{"formula": "adsorbed CHF₃ on an unsupported MoS₂ monolayer", "case": "adsorbed without dissociation, 0.72/nm²", "xc": "ωB97M-V//r²SCAN+rVV10", "remark": "not checked against measurements", "adsorption energy (negative if bound) [eV]": -0.20}
{"formula": "NO adsorbed on the hydrogen-terminated Si₀.₅Ge₀.₅(100) surface with a (2×1) dimer reconstruction and a single H on each dimer atom", "case": "adsorbed without dissociation, 0.82/nm²", "xc": "HSE06-D3//r²SCAN+rVV10", "remark": "not checked against measurements; one random arrangement of the alloy; at best metastable, as a reacted form is lower in r2SCAN+rVV10", "adsorption energy (negative if bound) [eV]": -0.15}
{"formula": "MoOCl₄ on TiN(111) with θ(O) = 1 ML in the next N lattice positions and θ(H) = 1/3 ML on top of the O", "case": "adsorbed without dissociation, 1.08/nm²", "xc": "r²SCAN+rVV10", "remark": "not checked against measurements; an idealized termination; a bond of the surface opens", "adsorption energy (negative if bound) [eV]": -2.18}
{"formula": "adsorbed H₂O on amorphous SiO₂ at an OH coverage of 4.1 groups per nm²", "case": "adsorbed without dissociation, 0.69/nm²", "xc": "RPA+rSE@PBEsol//r²SCAN+rVV10", "remark": "the same calculation in CCSD(T)-corrected RPA+rSE missed its lab check; one small patch, and a learned potential made the glass; the surface is metastable, as it has a lower form", "adsorption energy (negative if bound) [eV]": -0.74}
{"formula": "HCl adsorbed on fluorinated hexagonal La2O3(0001), with 15.0 F per nm²", "case": "adsorbed without dissociation, 0.83/nm²", "xc": "rev-vdW-DF2//r²SCAN+rVV10", "remark": "not checked against measurements; one of several forms of this termination; the surface is metastable, as it has a lower form; at best metastable, as a reacted form is lower in r2SCAN+rVV10", "adsorption energy (negative if bound) [eV]": -0.35}
{"formula": "SiMe3(NMe2) adsorbed on W(110), with half a layer of O in threefold hollows (2×1)", "case": "adsorbed without dissociation, 0.88/nm²", "xc": "vdW-DF2", "remark": "not checked against measurements", "adsorption energy (negative if bound) [eV]": -0.69}
{"formula": "SiH₃Cl adsorbate on a hydroxylated monoclinic HfO₂(1̄11) surface with terminal and bridging OH coverages of 2.3 and 2.3 per nm², respectively", "case": "adsorbed without dissociation, 0.76/nm²", "xc": "r²SCAN+rVV10", "remark": "not checked against measurements; partly dissociated, with a bond stretched by over 18%; at best metastable, as a reacted form is lower in r2SCAN+rVV10", "adsorption energy (negative if bound) [eV]": -1.48}
{"formula": "HfCp2Me2 adsorbed on amorphous Al2O3 with 7.2 OH per nm²", "case": "adsorbed without dissociation, 0.90/nm²", "xc": "RPBE-D3//r²SCAN+rVV10", "remark": "not checked against measurements; one small patch, and a learned potential made the glass; the surface is metastable, as it has a lower form", "adsorption energy (negative if bound) [eV]": -1.00}
{"formula": "W(CO)₆ adsorbed on hydroxylated wurtzite ZnO(101̄0), with 3.0 terminal OH, 3.0 bridging OH and 3.0 H₂O per nm²", "case": "adsorbed without dissociation, 0.75/nm²", "xc": "HSE06-D3//r²SCAN+rVV10", "remark": "not checked against measurements", "adsorption energy (negative if bound) [eV]": -0.60}
{"formula": "ZrCl₄ on the fully Si–H terminated Si(110) surface", "case": "adsorbed without dissociation, 0.80/nm²", "xc": "ωB97M-V//r²SCAN+rVV10", "remark": "not checked against measurements", "adsorption energy (negative if bound) [eV]": -0.46}
{"formula": "BuPO3H2 adsorbed on bare monoclinic WO3(001)", "case": "adsorbed without dissociation, 0.92/nm²", "xc": "r²SCAN+rVV10", "remark": "not checked against measurements", "adsorption energy (negative if bound) [eV]": -2.48}
{"formula": "O₂ on CO-precovered Rh(111) (6.0 CO/nm²)", "case": "supercell area of 1.01 nm²", "xc": "RPBE//rev-vdW-DF2", "remark": "the same calculation in rev-vdW-DF2 missed its lab check on clean surfaces", "adsorption energy E_ads (negative = bound) [eV]": -0.67}
{"formula": "Ni(CH2CHCH2)2 adsorbed on Ni(111)", "xc": "r²SCAN+rVV10//rev-vdW-DF2", "remark": "the same calculation in rev-vdW-DF2 missed its lab check", "adsorption energy E_ads (negative = bound) [eV]": -2.34, "formation energy referenced to solid Ni and gas-phase CH₄ and H₂ [eV]": 5.72}
{"formula": "CO on CH-precovered Ir(111) (3.9 CH/nm²)", "case": "supercell area of 1.03 nm²", "xc": "r²SCAN+rVV10//rev-vdW-DF2", "remark": "the same calculation in rev-vdW-DF2 missed its lab check on clean surfaces", "adsorption energy E_ads (negative = bound) [eV]": -2.24, "change in E_ads with respect to the pristine surface (positive = less strongly bound) [eV]": 0.18}
{"formula": "MoO2(acac)2 adsorbed on Mo(110) precovered with 11.4 Si per nm²", "case": "1.75 nm² cell, acac: acetylacetonate", "xc": "r²SCAN+rVV10//rev-vdW-DF2", "remark": "the same calculation in rev-vdW-DF2 missed its lab check on clean surfaces", "adsorption energy E_ads (negative = bound) [eV]": -3.90}
{"formula": "SiCl3CH3 adsorbed on Si-terminated ZrSi2(021) (axes c < a < b)", "xc": "r²SCAN+rVV10//rev-vdW-DF2", "remark": "the same calculation in rev-vdW-DF2 missed its lab check", "adsorption energy E_ads (negative = bound) [eV]": -0.42, "formation energy ΔE_f with respect to gaseous CH₄, SiH₄, HCl and H₂ [eV]": -2.91}